First-principles data

compound & symmetry & system & method & remark & hole mass (harmonic mean over directions) [m_e] \\
\hline
Na$_2$PtC$_6$N$_6$ & #162 & - & r2SCAN & doubtful & 3.117 \\
BiOI (bismuth oxide iodide) & - & nanosheet & rSCAN & - & 0.485 \\
CB4Cl6O & R3m & - & rev-vdW-DF2 & doubtful & 5.583 \\
Cs$_2$CdSnTeSe$_3$ & #8 & keeping the Cs$_2$ZnSnTeSe$_3$ lattice & optB88-vdW & - & 0.591 \\
Tl$_2$AgRhCl$_6$ & #225 & - & r2SCAN & doubtful: two programs disagree under PBEsol & 2.072 \\
AgCa$_2$GaTe$_4$ & #121 & - & PBEsol & - & 1.540 \\
Ne (neon) & #229 & (001) biaxial strain, ε = +3% & LDA & doubtful & 3.806 \\
CsAlTe2 & Ama2 & - & TPSS & doubtful & 1.398 \\